Within r2SCAN+rVV10, the (11-20) surface plane of trigonal Ge2SiC (space group P3m1) (film 7.1 angstroms in thickness) (remark: doubtful: it includes the strain energy of another functional's geometry) is found to have a surface energy σ of 0.9 J/m^2.

Within DFT (r2SCAN), the (11-20) surface of Al2Cu (space group P-3m1) (5.7 Å film) is found to have a surface energy σ of 1.2 J/m^2.

Within PET-OMat-S (machine-learned potential), the (110) surface of zinc-blende AlP (space group F-43m) (7.7 Å film) is found to have a surface energy σ of 0.9 J/m^2.

Within PET-OMat-S (machine-learned potential), the (11-20) surface plane of hexagonal MgHf (space group P-6m2) (film 6.1 angstroms in thickness) is found to have a surface energy σ of 1.2 J/m^2.

Within PET-OMat-S (machine-learned potential), the (11-20) surface plane of trigonal GaIn2As2Sb (space group P3m1) (film 6.5 angstroms in thickness) is found to have a surface energy σ of 0.4 J/m^2.

Experimentally, Ti (phase not stated) has a mean surface energy of 1.7 J/m² (high temperature, printed temperature unit doubtful). Within DFT (PBEsol), the (110) surface plane of cubic titanium (space group Fm-3m) (film 17.2 angstroms in thickness) is found to have a surface energy σ of 2.1 J/m^2.

Within DFT (PBEsol), the (11-20) surface of MgHg2S3 (space group P3m1) (4.1 Å film) is found to have a surface energy σ of 0.3 J/m^2.

The (110) surface of ScAlN2 (space group P4/mmm) (6.4 Å film) was studied in r2SCAN+D3(BJ)-ATM, where its surface energy σ equals 1.4 J/m^2.

The (11-20) surface plane of WC-type niobium nitride (film 4.4 angstroms in thickness) was studied in PET-OMAD-S (machine-learned potential), where its surface energy σ equals 2.9 J/m^2.

Within RPBE, the (001) surface plane of rock-salt hafnium nitride (film 9.1 angstroms in thickness) (remark: doubtful: it includes the strain energy of another functional's geometry) is found to have a surface energy σ of 1.4 J/m^2.

Within PET-MAD-S 1.6 (machine-learned potential), the (010) surface plane of monoclinic ZrHfH4 (space group C2/m) (film 3.5 angstroms in thickness) is found to have a surface energy σ of 1.5 J/m^2.

The (11-20) surface plane of rhombohedral HfSiC2 (space group R3m) (film 8.2 angstroms in thickness) was studied in DFT (PBE) (remark: doubtful: it includes the strain energy of another functional's geometry), where its surface energy σ equals 1.4 J/m^2.

Within DFT (PBEsol), the (100) surface of Ti5NbN6 (space group C2/m) (13.5 Å film) is found to have a surface energy σ of 2.9 J/m^2.

The (100) surface plane of orthorhombic WTiO5 (space group Pmn2_1) (film 7.6 angstroms in thickness) was studied in revPBE (remark: doubtful: it includes the strain energy of another functional's geometry), where its surface energy σ equals 0.4 J/m^2.

Within PET-OMat-S (machine-learned potential), the (11-20) surface plane of 2H-gallium antimonide (film 4.3 angstroms in thickness) is found to have a surface energy σ of 0.4 J/m^2.

The (100) surface plane of orthorhombic SnNiCu2 (space group Pmmn) (film 6.4 angstroms in thickness) was studied in PW91 (remark: doubtful: it includes the strain energy of another functional's geometry), where its surface energy σ equals 1.2 J/m^2.

The (010) surface plane of orthorhombic cadmium stannate (space group Pbam) (film 10.0 angstroms in thickness) was studied in PET-MAD-S 1.6 (machine-learned potential), where its surface energy σ equals 1.1 J/m^2.

Within DFT (r2SCAN), the (11-20) surface plane of δ-tungsten mononitride (space group P-6m2) (film 7.1 angstroms in thickness) is found to have a surface energy σ of 2.0 J/m^2.

When SiC (hexagonal, P63mc) is measured, the mean surface energy is 3 J/m². The (10-10) surface plane of hexagonal silicon carbide (space group P6_3/mmc) (film 9.9 angstroms in thickness) was studied in non-SCC DFTB (tight binding), where its surface energy σ equals 1.4 J/m^2.

Within DFT (PBEsol), the (100) surface of PdSe2 (space group Pa-3) (6.2 Å film) is found to have a surface energy σ of 0.3 J/m^2.

Within PBEsol+D3, the (11-20) surface plane of trigonal AlInN2 (space group P3m1) (film 10.0 angstroms in thickness) (remark: doubtful: it includes the strain energy of another functional's geometry) is found to have a surface energy σ of 1.7 J/m^2.

Within PET-OMAD-S (machine-learned potential), the (10-10) surface plane of trigonal TiHf2N3 (space group P-3m1) (film 10.8 angstroms in thickness) is found to have a surface energy σ of 2.9 J/m^2.

Within DFT (PBEsol), the (11-20) surface plane of trigonal GePb3C3Sn (space group P3m1) (film 7.9 angstroms in thickness) is found to have a surface energy σ of 0.8 J/m^2.

Within r2SCAN+SOC, the (11-20) surface plane of hexagonal WSiC2 (space group P6_3mc) (film 6.2 angstroms in thickness) (remark: doubtful: it includes the strain energy of another functional's geometry) is found to have a surface energy σ of 2.0 J/m^2.